First-principles data

formula & case & method & remark & TS energy shift, covered minus clean surface, gas-referenced [eV] \\
\hline
reaction Ru(CH3C(CH)CHC(CH2)CH3)* → Ru* + CH3C(CH)CHC(CH2)CH3* on Ru(10-15) precovered with 13.3 O per nm² & slab area 1.35 × 10⁻¹⁴ cm² per cell & RPBE//rev-vdW-DF2 & the layer rearranges into a higher form than its reference, and a lower one may exist; the search may have missed a lower arrangement of the layer; the clean surface was searched harder than the layer; it binds differently on the clean surface & 6.92 \\